DFT results

| Formula | Symmetry | Case | Functional | Remark | Result |
|---|---|---|---|---|---|
| tetragonal ordered Sn$_{0.125}$Ge$_{0.625}$Si$_{0.25}$ | No. 82 | - | r2SCAN meta-GGA | - | a-axis length 5.722 Å; cell length c 11.41 Å |
| orthorhombic La$_{4}$Mg$_{3}$ | No. 65 | neutral lanthanum-site vacancy (V$_{\mathrm{La}}$) (14-fold site), in the magnesium-rich limit, using a cell of 28 atoms | r2SCAN+SOC | doubtful: it includes the strain energy of another functional's geometry | formation energy 1.29 eV |
| monoclinic C$_{3}$N$_{2}$Zr$_{5}$ | No. 12 | - | HSE06 hybrid DFT | - | average DOS within approximately ±0.4 eV of the Fermi level 0.193 states/eV per atom |
| monoclinic Co$_{2}$FeSe$_{4}$(0 0 1) surface | No. 12 | 5.3 Å thick layer | PET-OMat-S (machine-learned potential) | - | surface energy σ 0.57 J m⁻² |
| triclinic C$_{4}$HfNb$_{4}$W | No. 2 | neutral carbon-site vacancy (V$_{\mathrm{C}}$) (next to 2 Hf, 3 Nb and 1 W), 30-atom simulation cell, with respect to the elemental phases | HSE06 hybrid DFT | doubtful: it includes the strain energy of another functional's geometry | formation energy 1.73 eV |
| orthorhombic calcium orthostannate | No. 55 | copper dopant on a calcium site (Cu$_{\mathrm{Ca}}$), 1 in every 8 substituted | DFT (PBEsol) | - | total spin moment per cell 1 μB; maximum local spin moment 0.585 μB |
| cubic CaPdRhY | No. 216 | gold dopant on a palladium site (Au$_{\mathrm{Pd}}$), 1 in every 8 substituted | OFR2 | - | average DOS within approximately ±0.4 eV of the Fermi level 0.448 states/eV per atom |
| monoclinic Br$_{2}$Cl$_{2}$Zr | No. 13 | - | BEEF-vdW | - | volume 34.1 Å3/atom |
| α′-Ag$_{3}$In | - | - | TM | - | average DOS within approximately ±0.4 eV of the Fermi level 0.321 states/eV per atom |
| Cr$_{5}$Mn | - | (100) film, film thickness ~13 Å, {100}-oriented with respect to the parent cubic axes, Mo in place of the outermost Cr | DFT-LDA | - | work function 5.05 eV |
| rhombohedral C$_{2}$HfTi$_{2}$(11$\bar{2}$0) surface | No. 166 | 6.3 Å thick layer | r2SCAN meta-GGA | - | surface energy σ 2.95 J m⁻² |
| cubic AgAlCaY(1 1 0) surface | No. 216 | 12.8 Å thick layer | DFT-LDA | doubtful: it includes the strain energy of another functional's geometry | surface energy σ 1.00 J m⁻² |
| trigonal LaPtSn | No. 157 | aluminum dopant on a tin site (Al$_{\mathrm{Sn}}$), 1 in every 9 substituted | optB88-vdW | doubtful: it includes the strain energy of another functional's geometry | ΔE$_{sub}$ -0.26 eV |
| Co8Cu | I4/mmm | (001) surface, 7.0 Å film | HSE06 hybrid DFT | doubtful: the k-mesh, or the interpolation on it, may be too coarse | work function 4.15 eV |
| tetragonal ordered Hf$_{0.5}$Ti$_{0.5}$N | No. 141 | - | PET-OMat-S (machine-learned potential) | - | heat of formation -1.78 eV per atom |
| BaAg2SiSe2Te2 | Fmm2 | (110) surface, 7.3 Å film | PBEsol+SOC | - | ionisation energy 5.24 eV |
| Ge2MnTe4 | R-3m | Bi substituting for Mn, 1 in 4 | MS0 | - | average DOS within approximately ±0.4 eV of the Fermi level 0.392 states/eV per atom; spin polarization around the Fermi energy 39.93 %; total spin moment per cell 10.39 μB; maximum local spin moment 3.933 μB |
| orthorhombic La$_{2}$OSe$_{2}$ | No. 63 | - | r2SCAN meta-GGA | - | heat of formation -2.74 eV per atom |
| NbSn2 | I4/mcm | (101) surface, 8.6 Å film | DFT-LDA | - | average DOS within approximately ±0.2 eV of the Fermi level 0.618 states/eV per atom |
| trigonal Al$_{2}$BGaP$_{4}$(11$\bar{2}$0) surface | No. 156 | 3.7 Å thick layer | DFT (PBEsol) | - | EA 4.01 eV |
| Sr2Au | Pnnm | - | HSE06 hybrid DFT | doubtful: it includes the strain energy of another functional's geometry | heat of formation -0.52 eV per atom |
| orthorhombic NiRh$_{5}$Ta$_{2}$ | No. 55 | platinum dopant on a nickel site (Pt$_{\mathrm{Ni}}$), 1 in every 4 substituted | r2SCAN meta-GGA | - | average DOS within approximately ±0.4 eV of the Fermi level 0.596 states/eV per atom |
| orthorhombic Co$_{3}$Ge$_{4}$RuSr$_{2}$ | No. 21 | - | HSE06 hybrid DFT | - | average DOS within approximately ±0.4 eV of the Fermi level 0.283 states/eV per atom |
| ZrTi2Nb6 | C2/m | - | DFT (PBEsol) | without LO-TO splitting | top zone-centre optical mode 203 cm⁻¹ |
| monoclinic AsGa$_{4}$N$_{3}$ | No. 6 | neutral gallium-site vacancy (V$_{\mathrm{Ga}}$) (site 2 of 4), 32-atom simulation cell, with respect to the elemental phases | DFT (PBEsol) | - | formation energy 2.27 eV |
| tetragonal BaIn$_{2}$PdPt(1 0 0) surface | No. 129 | 7.1 Å thick layer | HSE06 hybrid DFT | doubtful: it includes the strain energy of another functional's geometry | surface energy σ 0.72 J m⁻² |
| PuPt2Si2 | P4/nmm | (100) surface, 6.3 Å film | MACE-MPA-0 (machine-learned potential) | not the ground state | surface energy σ 1.22 J m⁻² |
| monoclinic La$_{3}$LiO$_{12}$Ti$_{4}$ | No. 8 | neutral lanthanum-site vacancy (V$_{\mathrm{La}}$) (11-fold site), 40-site supercell | HISS | - | average DOS within approximately ±0.4 eV of the Fermi level 0.163 states/eV per atom |
| triclinic F$_{5}$OTiTl$_{3}$ | No. 1 | antimony dopant on a titanium site (Sb$_{\mathrm{Ti}}$), 1 in every 4 substituted | r2SCAN+rVV10 | doubtful: it includes the strain energy of another functional's geometry | ΔE$_{sub}$ 7.34 eV |
| Ta3Nb3As2P4 | Imm2 | - | r2SCAN+SOC | - | average DOS within approximately ±0.4 eV of the Fermi level 0.188 states/eV per atom |
| palmierite-type Ba$_{3}$O$_{8}$P$_{2}$ | - | scandium dopant on a barium site (Sc$_{\mathrm{Ba}}$) (6-fold site), x_Sc = 8.33% | r2SCAN meta-GGA | doubtful: the cells may differ in a second way, such as a distortion that only some of them made, so their differences needn't come from the stated change | calculated maximum bandgap in the neighbourhood of the Fermi energy 4.618 eV; calculated occupied-unoccupied gap 0.537 eV |
| orthorhombic CaO$_{4}$Ti$_{2}$ | No. 63 | - | rev-vdW-DF2 | - | average DOS within approximately ±0.4 eV of the Fermi level 0.427 states/eV per atom |